GaCrNbC (P-3m1) by r2SCAN -> colour CIELAB (L*) 78, colour CIELAB (a*) -2, colour CIELAB (b*) 2, colour CIELAB (C*) 3
AlZn11Zr (C2/m) by r2SCAN -> colour CIELAB (L*) 83, colour CIELAB (a*) 0.00, colour CIELAB (b*) -4, colour CIELAB (C*) 4